Simulation summary

With PBEsol, we obtain for SnV4N2Se (P-6m2, hexagonal) (remark: without LO-TO splitting) a highest optical phonon frequency at Γ of 615 cm^-1.
With PBEsol, we obtain for InZnTiHf (P4mm, tetragonal) (+2.4% biaxial strain parallel to (001), zero out-of-plane strain) (remark: doubtful: differences from other cells or methods may come from unequal k-meshes, smearings or other settings; without LO-TO splitting) a highest optical phonon frequency at Γ of 207 cm^-1.